First-principles data

[transition-state theory with Eckart tunneling on PW6B95-D3(BJ)//ωB97X-D3(BJ)] the gas-phase protolysis SiH(CH3)3 + H2 → SiH2(CH3)2 + CH4 (remark: the same calculation in ωB97M-V missed its lab check on rates): log10 k_HPL at 100 °C (k in cm³/molecule/s) = -51.8, log10 k_HPL at 200 °C (k in cm³/molecule/s) = -43.6, log10 k_HPL at 300 °C (k in cm³/molecule/s) = -38.2, log10 k_HPL at 400 °C (k in cm³/molecule/s) = -34.3
[HISS] a-Al2O3/a-Si3N4 interface with a nearby nitrogen vacancy, 5.2 Å into the amorphous Si3N4 from interface 2, at a site bonded to 3 Si (remark: one site in one model; the defect moves or rebonds away from this site; its rebonding leaves an atom further out short of a bond; not converged with the cell's size; the same calculation in HSE06 missed its lab check): Fermi level above the amorphous Si3N4 VBM at which charge states +3 and -1 have equal formation energy = 3.08 eV
[r²SCAN] cubic Rh in Fm-3m, cubic, (111) cleavage through a layer of substitutional Co on Rh sites, 4.0 Co per nm² or 1 per 4 primitive cells of the plane, neutral cell, cut between atomic planes 2.19 Å apart (remark: r2SCAN probably overstates the clean faces' magnetism): unrelaxed W_sep at large separation = 4.552 J/m2
[rev-vdW-DF2] bare Ru(0001) surface, band of the antisymmetric Ti-Cl stretch of Cl bonded to Ru and Ti (one mode per cell) at the reacting site after the step TiCl4 → TiCl3* + Cl*, 1.0 nm² cell (remark: not checked against measurements; the product may have lower forms): absolute IR intensity A per cell (E-field perpendicular to the surface) = 0.0 km/mol
[r²SCAN+rVV10] a single Rh adatom on Al(100) (remark: this method missed its lab check on metal adatoms; one such structure, met by chance): adsorption energy of the atom from vacuum, after it has incorporated into or reconstructed the surface = -7.396 eV
[r²SCAN] cubic Y2O3, Y vacancy, on the Y site with 6 O neighbours at a mean 2.28 Å, net spin 0 μB at charge -1 and 1 μB at charge -2, in a metastable form at charge -1 (remark: one charge is never the lowest (negative U); a lower electronic state was found; the host itself traps this carrier about as well; this method missed its lab check): (-/2-) level relative to the valence band maximum = 0.32 eV, (-/2-) level's depth below the conduction band minimum = 4.35 eV
[r²SCAN] amorphous oxide of Ga and Zn in the atomic ratio 1:5, Zn atom (bonded to 4 O; 3.82 Å from the defect) at interstitial H (charge -1; as H on metal; nearest metals Zn at 1.6 Å, Zn at 1.6 Å, Zn at 2.8 Å, Zn at 2.9 Å and Zn at 3.2 Å) (remark: not checked against measurements; a learned potential made the glass; usually not the lowest form at this charge; includes a lasting rearrangement of the glass; without the cell's charged background, about 0.2 eV higher per unit of positive charge; with the core hole its sign may differ): initial-state chemical shift of the Zn 1s binding energy from its mean in the defect-free film = 0.07 eV, initial-state Zn 1s core-level shift (CLS) from the same atom's binding energy in the pristine structure = 0.09 eV
[RPBE on rescaled r²SCAN geometries] tetragonal Ta in P42/mnm, tetragonal, H–vacancy complex, the lowest of the inequivalent Ta sites, H next to 4 Ta, including the vacancy's formation, H taken from H2 gas (remark: not checked against measurements): dissolution energy neglecting zero-point vibrations = 2.33 eV, impurity solution energy after r2SCAN zero-point correction = 2.37 eV
[rev-vdW-DF2] solid Ga(C4H10NO)(tBu)2 (C4H10NO has SMILES CNCCC[O-]), molecular crystal, space group Pbcn, 8 formula units per primitive cell: density = 1.248 g/cm³, shortest cell axis length = 9.892 Å, second largest of the lattice parameters a, b and c = 15.385 Å, longest unit-cell edge = 19.025 Å
[rev-vdW-DF2//r²SCAN+rVV10] H-covered AlN(0001)-2×2 with N adatoms, reaction Mg(C5H5)2(g) + H* → MgC5H5* + C5H6(g) (exchange with a surface group; the molecule's C atom bonds to the surface group's H atom, and the rest of the molecule stays on the surface) at a surface N adatom, 1.00 nm² cell (remark: not checked against measurements; a higher saddle may lie on the way; the saddle covers only a later part of the step; the saddle covers only part of the step): E_a,rev (from adsorbed products) = 0.59 eV
[r²SCAN molecular dynamics] β-Si3N4(0001) carrying 6.0 nm⁻² NH2 and 6.0 nm⁻² NH, NH2-to-Cl exchanged at 6.0 nm⁻², one impact of a neutral 50 eV Ar atom, incident along the normal, aimed at a point 0.1 Å from the highest Si atom, on a line that passes 1.00 Å from Cl 1.7 Å above the top and 0.10 Å from Si 0.1 Å below the top, slab at 0 K, depths below the host's highest atom, negative above it (remark: one trajectory, not a mean): potential energy change at 32.1 fs = 13.48 eV, potential energy change at 72.7 fs = 28.57 eV, potential energy change at 125.9 fs = 21.29 eV, potential energy change at 191.3 fs = 19.41 eV, potential energy change at 238.8 fs = 16.46 eV, potential energy change at 279.9 fs = 16.91 eV
[HSE] HfZrO4 in Cmmm, Cu on Zr's site (remark: less sure for a partly filled d or f shell; the host's gap may be too narrow; this method missed its lab check): (2-/3-) level relative to the valence band maximum = 3.96 eV, (2-/3-) level's depth below the conduction band minimum = 1.40 eV
[ωB97M-V//ωB97X-D3(BJ)] gas-phase ligand exchange InF3 + Si(CH3)3(N(CH3)2) → In(N(CH3)2)F2 + SiF(CH3)3 (remark: not checked against measurements): enthalpy barrier at 298 K with respect to the free reactants on the singlet potential energy surface = -66.5 kJ/mol
[HSE06 on r²SCAN+rVV10 geometries] rock salt GaN with Be on 12.5% of the cation sites and Ti on 12.5% of the cation sites, stress-free, one quasi-random Ga36Be6Ti6N48 cell (remark: this method missed its lab check): computed E_gap (counting any defect levels) = 2.7 eV
[DFT-LDA] wurtzite ZnO doped with Sc (8.33% of cation sites), charge-compensated by cation vacancies (4.17% of cation sites), stress-free, one quasi-random Zn42Sc4O48 cell, single domain (remark: not checked against measurements; functionals disagree widely): piezoelectric tensor element e33 = 1.92 C m⁻²
[r²SCAN+rVV10] hydroxylated h-La2O3(0001) with 10.0 OH/nm², reaction O-H* + O-Ti(NMe2)3* → (O)2Ti(NMe2)2* + HNMe2 (later ligand exchange; following O-H* + Ti(NMe2)4 → O-Ti(NMe2)3* + HNMe2; the grafted Ti is bonded to one O and one OH of the surface), 1.20 nm² cell (remark: not checked against measurements): reaction energy to the adsorbed products, before desorption = 0.06 eV
[PW6B95-D3(BJ)//ωB97X-D3(BJ)] reactant complex of the gas-phase ligand exchange SiH2(CH3)(N(CH3)2) + AlH3 → SiH3N(CH3)2 + AlH2(CH3), singlet (remark: not checked against measurements): relative enthalpy at 298 K (vs. separated reactants) = -118.8 kJ/mol
[HSE06 on r²SCAN geometries] a-InGaZnO (In:Ga:Zn = 3:2:1), In atom (bonded to 6 O at 2.11 to 2.37 Å), defect-free, quenched sample 6 (remark: such values missed their lab check, which had only other elements; a learned potential made the glass): C_Q (e²qQ/h) of ¹¹⁵In = 209 MHz
[harmonic transition-state theory on rev-vdW-DF2] reaction Co(iPr-amd)2* → Co(CH3CH(CH3)NC(CH2)NCH(CH3)CH3)(iPr-amd)* + H* on Si-terminated CoSi2(111) precovered with 16.1 Si per nm², 1.49 nm² cell, iPr-amd: N,N'-diisopropylacetamidinate (remark: this method missed its lab check on clean surfaces' barriers; may be too fast, as any rise to the separated fragments isn't counted): log10 of the forward rate constant in s⁻¹ at 200 °C = 2.6, log10 of the forward rate constant in s⁻¹ at 300 °C = 4.5, log10 of the forward rate constant in s⁻¹ at 400 °C = 5.8, log10 γ at 300 °C, γ = reaction probability per gas-surface collision = -2.6
[r²SCAN ΔSCF] a-InGaZnO (In:Ga:Zn = 1:1:2), hydroxyl's O at interstitial H (charge +1) (remark: a learned potential made the glass; some sites include a lasting rearrangement of the glass): 1σ spread of the O 1s core-level binding-energy shift over 34 sites = 0.40 eV
[r²SCAN] P on the Al site at the coincidence interface between IrAl(110) and Ta-terminated TaN(0001) in the WC structure, one solute atom per 1.14 nm², matched at 9:16 surface cells, rotated by 5.9°, TaN strained by -0.4% and -4.2% (remark: not checked against measurements; an idealized interface, with no sites tried inside the TaN; the host has moments that may be an artifact; the conductor would break within itself first): free-surface segregation energy from a substitutional site in bulk IrAl (negative if bound), solute on the IrAl fracture surface = -2.98 eV
[PBE0-D3(BJ) on r²SCAN+rVV10 geometries] a-Ta2O5, reaction Ta-O + CH3OH → Ta-OCH3 + H-O of one molecule with one Ta-O bond, at one 1.97 Å bond picked for a low transition state and for a low product, with the attacked Ta bonded to 6 O, and the leaving O to 2 Ta at an angle of 171° to the bond (remark: not checked against measurements; a learned potential made the glass; other bonds change too; the search is unsure in glasses with a metal): encounter complex energy relative to the infinitely separated molecule and glass = -0.21 eV
[r²SCAN+rVV10] hydroxylated m-HfO2(001) slab carrying 7.6 bridging OH groups per square nanometre, reaction O-Zr(NMe2)3* + H2O → O-Zr(NMe2)2(OH)* + HNMe2 (co-reactant's ligand exchange; following O-H* + Zr(NMe2)4 → O-Zr(NMe2)3* + HNMe2; the grafted Zr is bonded to two O and one OH of the surface), 1.06 nm² cell (remark: this method missed its lab check on barriers; a higher saddle may lie on the way; a lower path may exist; the barrier may be largely the molecule's release from another site): forward barrier from the adsorbed state = 0.69 eV, barrier height measured from the separated reactants = -0.39 eV, activation barrier for the reverse reaction, starting from the adsorbed products = 1.18 eV
[r²SCAN] quartz-type GeO2, vacancy–H complex (V_O–H_i), charge +1, C1 symmetry, local vibrational mode: the 4th highest of 4, mostly of atoms other than the defect's H, in a phonon gap (remark: its lab check passed, but had no case like this): harm. freq. = 419 cm^-1, harmonic vibrational frequency of the deuterated defect (H → D) = 410 cm^-1, ¹⁸O-labelled mode wavenumber in the harmonic approximation (label replacing one ¹⁶O at 1.00 Å from the H of the defect) = 404 cm^-1
[PBEsol on rescaled r²SCAN geometries] cubic Cu in Fm-3m, cubic, self-supporting film (orientation (110), thickness 1.14 nm), 9 atomic layers, with 5.5 Cl atoms/nm² adsorbed in an ordered layer on the top face, 300 K, current along [1-10] (remark: not checked against measurements): width-normalized ballistic conductance = 13.4 G₀/nm, conductance per unit cross-section in the ballistic limit = 0.916 ×10¹⁵ S/m², ratio of ballistic conductance per cross-sectional area to that of the bulk = 0.774, conductivity normalised by its bulk value at the same constant τ = 0.592, ballistic conductance relative to the clean film along the same crystal direction = 0.776
[DD-PBE0 on r²SCAN geometries] Ag atom dissolved interstitially in amorphous SiOCN with 11% H content, Fermi level at mid-gap (remark: not checked against measurements; the glass is a bond-switching model): equilibrium charge state = 1 e
[HSE06 on r²SCAN+rVV10 geometries] antipolar orthorhombic (Pbca) Hf0.5Zr0.5O2 with Be on 3.12% of the cation sites and compensating vacancies on 1.56% of the O sites, clamped to the polar phase's (001) plane at 0% biaxial strain, in its own lowest orientation, one quasi-random Zr16Hf15BeO63 cell (remark: not checked against measurements): HOMO energy relative to the polar Pca2_1 film, anion-aligned = -0.05 eV, conduction-band offset relative to the polar Pca21 film (anion-aligned) = 0.06 eV
[B3LYP-D4/C-PCM] second transition state in the aqueous cleavage of the Si-O bond of Si(NH2)2(OH)-OSiH3 (a cluster model of silicon oxynitride) by H3PO4 with H3O⁺, 3 further explicit waters, etchant at 1 mol/L, its parts already together, associative path; at this point: H transfer: d(Si–O) for the bond to the leaving group = 1.650 Å, unsigned wavenumber of the imaginary mode = 464 cm^-1
[RPBE] Fe_2 on clean TaC(100), lowest form found, unreacted with the surface (remark: the same calculation in r2SCAN+rVV10 missed its lab check): energy per atom to break the cluster up completely into isolated adatoms on the surface = 0.46 eV, energy required to detach a single atom from the cluster onto the bare surface as an isolated adatom = 0.92 eV, E_form per atom (vs. bulk metal) = 1.20 eV, E_b/n relative to isolated gas-phase atoms (positive = bound) = 3.07 eV
[r²SCAN+rVV10//rev-vdW-DF2] loss of one H atom from adsorbed SiH2N(CH3)2 to the Si/Ti-terminated Ti5Si3(0001) surface, leaving SiHN(CH3)2* and H* (remark: not checked against measurements; run without spin, with rev-vdW-DF2's change with spin added; the program warned about an electronic state): reaction energy with each species adsorbed separately = -0.76 eV
[r²SCAN] tetragonal (P42/nmc) ZrO2 with N on 1.56% of the anion sites and H on 1.56% of the anion sites, stress-free, Zr32O62NH cell (remark: the same calculation in r2SCAN+rVV10 missed its lab check): average low-frequency dielectric constant at constant strain = 54.9, lowest principal clamped static permittivity ε^S = 18.7, intermediate principal static dielectric constant (strain-clamped) = 69.7, largest principal static ε_r at constant strain = 76.2
[DD-RSH-CAM] wurtzite BeO in P63mc, interstitial Fe (remark: a lower state may be missing; less sure for a partly filled d or f shell; the host's gap may be too wide; the guest may have taken a host atom's site; this method missed its lab check): (3+/2+) level relative to the valence band maximum = 3.45 eV, (3+/2+) level's depth below the conduction band minimum = 8.21 eV, (2+/+) level relative to the valence band maximum = 6.47 eV, (2+/+) level's depth below the conduction band minimum = 5.19 eV, (+/0) level relative to the valence band maximum = 8.37 eV, (+/0) level's depth below the conduction band minimum = 3.30 eV